DFT results

We ran hybrid DFT (HSE06) on the Nb-N pair (Nb<sub>Hf</sub>–N<sub>i</sub>) in m-HfO<sub>2</sub> (charge +1, spin 1/2, about C1 symmetry) (remark: this charge is never the stable one) and found that its net spin on all the Hf atoms is 0.01 electrons, its net spin on all the N atoms is 0.55 electrons, its net spin on all the Nb atoms is -0.03 electrons and its net spin on all the O atoms is 0.46 electrons.
When Sn on Hf's site in HfSiO4 in I41/amd (charge +1, spin 1/2, about C1 symmetry) is calculated with r2SCAN on HSE06 geometries, the net spin on all the Hf atoms is -0.02 electrons, the net spin on all the O atoms is 1.03 electrons, the net spin on all the Si atoms is -0.01 electrons and the net spin on all the Sn atoms is 0.00 electrons.
We ran DD-PBE0 on HSE06 geometries on N on O's site next to Si on Hf's site in HfZrO4 in Pc (polar orthorhombic phase, Hf and Zr in alternate (001) planes, charge +2, spin 1/2, on the O site with 2 Hf and 2 Zr at a mean 2.19 Å, about C1 symmetry) and found that its net spin on all the Hf atoms is 0.00 electrons, its net spin on all the N atoms is 0.68 electrons, its net spin on all the O atoms is 0.32 electrons, its net spin on all the Si atoms is 0.00 electrons and its net spin on all the Zr atoms is 0.00 electrons.